{"formula": "glassy InGaZnO4", "case": "In atom (bonded to 5 O; to 4 O without the defect; 3.04 Å from the defect) at an O vacancy (charge +2; the missing O was bonded to 2 In and 1 Ga; nearest metals In at 2.3 Å, Ga at 2.9 Å, In at 3.0 Å, Ga at 3.7 Å and Ga at 3.8 Å)", "xc": "r2SCAN", "remark": "not checked against measurements; a learned potential made the glass; without the cell's charged background, about 0.2 eV higher per unit of positive charge; with the core hole its sign may differ", "initial-state In 1s binding-energy shift (relative to its element's mean in the defect-free film) [eV]": -0.03, "initial-state In 1s binding-energy shift (relative to the same atom without the defect) [eV]": 0.12}
{"formula": "ZrN", "sg": "Fm-3m", "case": "Si migration by the vacancy mechanism, on N's site, paired with a vacancy of N", "xc": "PBEsol on r²SCAN geometries", "remark": "the same calculation in r2SCAN missed its lab check", "activation energy of diffusion at a fixed vacancy concentration [eV]": 3.27}
{"formula": "SiO2 with incorporated nitrogen on Si(001)", "case": "Si dangling bond (backed by three Si, a centre of the Pb family) near the interface, 1.0 Å into the Si from interface 1, total charge 0, reaction: Si• + H2 → Si-H + H", "xc": "LC-ωPBE", "remark": "one path at one site in one model; the released atom ends up bonded, not free; the same calculation in HSE06 missed its lab check", "forward barrier [eV]": 0.54, "reverse barrier [eV]": 0.46, "reaction energy (final less initial state) [eV]": 0.09}
{"formula": "gas-phase dissociative ionization e⁻ + As(iPr)Cl2 → As(iPr)Cl⁺ + Cl + 2 e⁻", "xc": "PBE0-D3(BJ)//ωB97X-D3(BJ)", "remark": "not checked against measurements", "thermochemical threshold energy at 0 K [eV]": 11.21}